At the r²SCAN level, a TbCo4B4(101) slab (P4_2/nmc, #137) (terminated by a half-occupied layer of Tb2B2 over Co, Co2B3, Co, Co, Co2B3, Co, Tb2B2 and Co) shows a surface energy of 2.74 J/m².
At the r²SCAN level, a Mg4PdPt2Ag(10-11) slab (R-3m, #166) (terminated by a half-occupied layer of Ag over Mg) shows a surface energy of 1.35 J/m².
At the r²SCAN level, a La2RhGa(100) slab (P2_1/m, #11) (terminated by Ga over La) shows a surface energy of 0.85 J/m².
According to r²SCAN, the (110) surface of LaCo4B4 (P42/n) (ending in half a plane of La over B) has a surface energy of 1.86 J/m².